Computed values

According to r2SCAN+rVV10, CuS5Sb2Sc (space group Cmc21, no. 36) has a C44 of 29.1 GPa, a C55 of 30.1 GPa and a C66 of 20.1 GPa. According to DFT-r2SCAN, Al2CoSc6 (space group P-62m, no. 189) has an Im ε_inter at ħω = 0.5 eV of 49, an Im ε_inter at ħω = 0.75 eV of 31, an Im ε_inter at ħω = 1 eV of 32, an Im ε_inter at ħω = 1.25 eV of 25, an Im ε_inter at ħω = 1.5 eV of 22 and an Im ε_inter at ħω = 2 eV of 15.